We ran PBE0-D3(BJ)//ωB97X-D3(BJ) on the gas-phase protolysis GaH(C2H5)2 + H2 → GaH2(C2H5) + C2H6 (remark: the same calculation in ωB97M-V missed its lab check on activation energies) and found that its ΔH‡ (298 K, singlet path, vs. separated reactants) is 109.5 kJ mol⁻¹.
We ran PW6B95-D3(BJ)//ωB97X-D3(BJ) on the gas-phase reaction BI2CH3 + HI → BI3 + CH4 (remark: the same calculation in ωB97M-V missed its lab check on activation energies) and found that its ΔH‡ (298 K, singlet path, vs. separated reactants) is 107.7 kJ mol⁻¹.
We ran PBE0-D3(BJ)//ωB97X-D3(BJ) on the gas-phase ligand exchange Mo((CH3)3CN)2(N(CH3)2)2 + SiH(CH3)3 → MoH((CH3)3CN)2(N(CH3)2) + Si(CH3)3(N(CH3)2) (remark: not checked against measurements) and found that its ΔH‡ (298 K, singlet path, vs. separated reactants) is 56.6 kJ mol⁻¹.
We ran PBE0-D3(BJ)//ωB97X-D3(BJ) on the gas-phase ligand exchange TaH2I3 + AlH3 → TaH3I2 + AlH2I (remark: not checked against measurements; the saddle lies below the separated products) and found that its ΔH‡ (298 K, singlet path, vs. separated reactants) is -126.3 kJ mol⁻¹.